Crystal & Symmetry & Functional & Remark & E$_{form}$ [eV per atom] & observed \\
\hline
KNdO$_2$ & R$\bar{3}$m, rhombohedral & SevenNet-l3i5 (machine-learned potential) & - & -2.62 & - \\
CrPb$_2$ & P6$_2$22, hexagonal & r²SCAN & - & 0.32 & - \\
La$_4$AsSe$_7$ & P$\bar{4}$m2, tetragonal & SG4 & - & -1.71 & - \\
Ti$_3$In & P4/mmm, tetragonal & rev-vdW-DF2 & - & -0.09 & - \\
C$_8$H$_7$IO$_2$Ru & P$\bar{1}$, triclinic & r²SCAN+rVV10 & - & -0.28 & - \\
NbCr$_3$C$_4$ & Fmm2, orthorhombic & GGA-PBEsol & - & -0.07 & - \\
Mg$_4$SSe$_2$Te & I$\bar{4}$2m, tetragonal & LAK & doubtful: it includes the strain energy of another functional's geometry & -1.36 & - \\
tin diselenide & Pa$\bar{3}$, cubic & r²SCAN+D3(BJ) & - & -0.20 & SnSe2 (P-3m1): formation enthalpy -124.7 kJ/mol, or -0.4308 eV/atom (298 K) \\
SrCaP$_4$ & C2, monoclinic & r²SCAN & doubtful & -0.76 & - \\
Hf$_2$ZrSeTe$_5$ & P3m1, trigonal & HSE06+D3(BJ) & doubtful: it includes the strain energy of another functional's geometry & -1.07 & - \\
MnCo$_2$ & Fd$\bar{3}$m, cubic & PET-OMat-S (machine-learned potential) & - & 0.04 & - \\
InRuNi$_2$C & P4/mmm, tetragonal & HSE & - & -0.11 & - \\